First-principles data

Compound  Symmetry  Functional  DOS at E_F [per eV per atom]
Ga8Pd3Sr3  C2/m  DFT (r2SCAN)  0.31
Ir2La2Mg  P4/mbm  DFT (r2SCAN)  0.16